First-principles data

Compound & System & Theory & Remark & Most negative segregation energy among the sites, from the most stable site in bulk Ir (negative = attractive) [eV] \\
\hline
N-decorated Σ9 (114)[1$\bar{1}$0] symmetric tilt grain boundary in fcc Ir & boundary loaded with 0.8 solute atoms per nm² & RPBE & the same calculation in r2SCAN missed its lab check; a lower structure may exist & -1.42 \\